Simulation summary

formula  system  functional  remark  change in the electrostatic potential rise from the vacuum below to the vacuum above [mV]  half the magnitude of the change in 2D out-of-plane polarization on switching [pC/m]
bilayer of GaSe-type GaInS2 (S-In-Ga-S from the bottom) on GaSe sliding from AbbA BccB to AbbA CaaC stacking  sites lettered from the bottom, anions in capitals, strained to a common lattice  HSE06-D3(BJ) on r²SCAN+rVV10 geometries  not checked against measurements  8.3  0.037